{"compound": "aqueous-phase Si–O bond scission in the SiO2 cluster model Si(OH)2F-OSi(OH)3 by HF in the presence of HCl", "system": "3 extra explicit H2O, [preassociated etchant] = 1 M, associative mechanism", "method": "ωB97M-V/C-PCM//B3LYP-D4", "remark": "this method missed its lab check; in ωB97M-V/SMD it lies below a neighboring minimum, so is no barrier from that side", "free energy of the hydrogen-transfer transition state TS2 with respect to the isolated reactants at 25 °C [kJ/mol]": 22.0}
{"compound": "a Ga dangling bond (backed by two As and one O) near the interface of Al2O3 on Ga-terminated GaAs(001)", "system": "0.8 Å into the GaAs from interface 1, the upper cation-terminated (001) face of GaAs against Al2O3, total charge 0, reaction: Ga• + H2O → Ga-OH + H", "method": "HSE06", "remark": "one path at one site in one model; the released atom ends up bonded, not free; an end point may not be fully relaxed; not checked against measurements", "relative energy of the initial state (zero: separated neutral dangling bond and H2O gas molecule) [eV]": -0.19}